otherwise Cl-terminated Si(001)-(2×1), reaction SbH3(g) → SbH2* + H* (dissociative adsorption) at the two atoms of one dimer (bare Si and bare Si), 2.36 nm² cell by HSE06-D3(BJ)//r2SCAN+rVV10 with a ωB97M-V cluster correction (remark: r2SCAN+rVV10 missed its lab check on barriers) -> intrinsic activation energy (adsorbed state to transition state) 0.72 eV, transition-state energy relative to the separated reactants -0.53 eV, barrier ΔE‡ to the back reaction 2.40 eV
gas-phase ion-pair formation e⁻ + CuCl(PMe3) → CuCl⁻ + PMe3⁺ + e⁻ by ωB97M-V//ωB97X-D3(BJ) (remark: not checked against measurements) -> thermodynamic threshold energy at 0 K 8.70 eV
a rearranged form of amorphous Al2O3 with F, after replacing 3.6 O per nm² by 2 F each, 1.11 nm² cell by r2SCAN+rVV10 (remark: a rebuilt layer, which a real surface needn't reach; one patch of a glass that a learned potential made) -> mean atoms-in-molecules (AIM) charge by Bader partitioning for added F with Al coordination number 2 -0.90 e, mean F-Al bond distance for added F coordinated to 2 Al 1.829 Å
gaseous RuI(CO)2, name: dicarbonyliodoruthenium by binary-encounter-Bethe (BEB) theory on Hartree-Fock orbitals with an ωB97M-V threshold (remark: not checked against measurements; Hartree-Fock's electronic state may differ from DFT's) -> maximum total electron ionization cross section σ_max 14.8 Å², electron kinetic energy at the ionisation cross-section peak (E_peak) 74 eV